At the PBEsol+SOC level, tetragonal RuCu3Al intermetallic (space group I4mm, #107) (with the lattice vectors of CoCu3Al) shows a mean density of states in a window of roughly ±0.2 eV centred on E_F of 0.669 states/eV per atom.

According to PBEsol+SOC, CoPd2 (space group Immm) (+2.25% biaxial strain in the (001) plane) has a mean density of states in a window of roughly ±0.2 eV centred on E_F of 0.999 states/eV per atom, a largest local magnetic moment (spin contribution) of 2.034 μB and a largest orbital moment magnitude on any atom of 0.108 μB.

At the HSE level, Ti5Ir (space group Cmmm) shows a mean density of states in a window of roughly ±0.2 eV centred on E_F of 0.976 states/eV per atom.

According to PBEsol+D3, tetragonal BaAgAl6 intermetallic (space group P4/mmm, #123) (with the lattice vectors of BaAgZn6) has a mean density of states in a window of roughly ±0.2 eV centred on E_F of 0.283 states/eV per atom.

At the r²SCAN level, tetragonal Co2Rh5Pt intermetallic (space group I4/mmm, #139) shows a mean density of states in a window of roughly ±0.2 eV centred on E_F of 0.905 states/eV per atom, a degree of spin polarisation around E_F of -31.20 % and a largest local magnetic moment (spin contribution) of 2.187 μB.

At the LDA (VWN) level, monoclinic V2W2Mo3 intermetallic (space group C2/m, #12) shows a mean density of states in a window of roughly ±0.2 eV centred on E_F of 0.517 states/eV per atom.

According to r²SCAN, hexagonal Ir3GaGe2 (iridium gallium germanide) (space group P6/mmm, #191) (with the lattice vectors of Co3GaGe2) has a mean density of states in a window of roughly ±0.2 eV centred on E_F of 0.418 states/eV per atom.

According to HSE, PdPt3GeSi3 (space group R3m) has a mean density of states in a window of roughly ±0.2 eV centred on E_F of 0.113 states/eV per atom.

According to vdW-DF-C09, tetragonal ZrPt6Cu intermetallic (space group P4/mmm, #123) (at 4 gigapascals) has a mean density of states in a window of roughly ±0.2 eV centred on E_F of 0.855 states/eV per atom.

According to r²SCAN, orthorhombic WIrO4 (tungsten iridium oxide) (space group Cmmm, #65) (biaxially strained by +1% in the (100) plane) has a mean density of states in a window of roughly ±0.2 eV centred on E_F of 0.242 states/eV per atom and a mean in-plane stress (negative in compression) of 5.841 GPa.

According to GGA-PBEsol, monoclinic TiCo2PtSi4 (titanium cobalt platinum silicide) (space group Pm, #6) has a mean density of states in a window of roughly ±0.2 eV centred on E_F of 0.493 states/eV per atom.

At the r²SCAN level, monoclinic Pb3Se4 (lead selenide) (space group C2/m, #12) shows a mean density of states in a window of roughly ±0.2 eV centred on E_F of 0.508 states/eV per atom.